We ran r2SCAN+rVV10 on the reaction RuCp2 → C10H9Ru* + H* (by C-H scission, with the H going to the surface's O; RuCp2 = bis(cyclopentadienyl)ruthenium) on W(110)-(2×1)-O (0.5 ML, threefold hollow sites) (1.13 nm² supercell) and found that its Bader partial charge on the reacting W atom in the transition-state structure is 0.35 e, its Bader partial charge on the reacting O atom in the transition-state structure is -1.17 e, its Bader partial charge on the reacting C atom in the transition-state structure is -0.37 e and its Bader partial charge on the reacting H atom in the transition-state structure is 0.16 e.